Crystal, System, Theory, Remark, Result
InGaZnO₄ in the amorphous phase, "Zn atom (bonded to 4 O; 2.69 Å from the defect) at an O vacancy (charge 0; the missing O was bonded to 2 In and 1 Zn; nearest metals Zn at 1.7 Å, In at 1.8 Å, In at 2.2 Å, Zn at 2.7 Å and Zn at 3.1 Å)", r²SCAN, not checked against measurements; a learned potential made the glass; with the core hole its sign may differ, initial-state Zn 1s binding energy relative to the average for zinc in the defect-free film -0.15 eV; initial-state zinc 1s core-electron binding energy minus that of the same atom without the defect 0.23 eV
α-quartz SiO2(0001) with 9.7 geminal silanols per nm², "recoil ejection of Si(OH)2 from the surface, Si(OH)₂ launched as a whole with 17.04 eV along the outward normal, its Si having 2 bonds to surface O and lying 1.00 Å below the outermost atom, 1.44 nm² surface cell, T = 0 K, single trajectory", r2SCAN molecular dynamics, "may be off, as the trajectory didn't conserve energy well", largest slab-atom displacement at the moment the ejected SiO(OH)₂ comes clear 2.08 angstrom